Computed values

Calculations on SnCdTe2 in P4/mmm, no. 123 with LAK (remark: doubtful) yield an energy of mixing from SnTe and CdTe in the Fm-3m structure of -3.714 meV/atom.
With HSE, we obtain for SnCd3Te4 in Pm-3m, no. 221 (remark: doubtful: it includes the strain energy of another functional's geometry) an energy of mixing from SnTe and CdTe in the Fm-3m structure of -11.04 meV/atom.
With LAK, we obtain for Sn3CdTe4 in Pm-3m, no. 221 an energy of mixing from SnTe and CdTe in the Fm-3m structure of -1.321 meV/atom.